Calculated properties

At the r2SCAN meta-GGA level, tetragonal Zn₄Y₈Ba₅O₂₁ (I4/m, No. 87) shows an average Bader charge of Ba of 1.53 e, an average Bader charge of Y of 2.19 e, an average Bader charge of Zn of 1.23 e and an average Bader charge of O of -1.43 e.
According to HSE06 hybrid DFT, orthorhombic YCeLiS₄ (Imma, No. 74) has a calculated Eg of 2.28 eV.
At the r2SCAN meta-GGA level, monoclinic Au₅Pd₅Y₂ (C2/m, No. 12) shows a modulus of rigidity of 40.2 GPa, a tensile modulus of 110 GPa, a Poisson's ratio σ of 0.37, a mass density of 13.3 g/cm^3, a K of 139 GPa and a universal elastic anisotropy (AU) of 0.72.
According to r2SCAN meta-GGA, tetragonal ZnTaTi₂C (P4/mmm, No. 123) has a 3d-projected local density of states at the Fermi level per eV per titanium atom of 1.13, a 5d-projected local density of states at the Fermi level per eV per tantalum atom of 0.89, a 3d-projected local density of states at the Fermi level per eV per zinc atom of 0.020 and a 2p-projected local density of states at the Fermi level per eV per carbon atom of 0.040.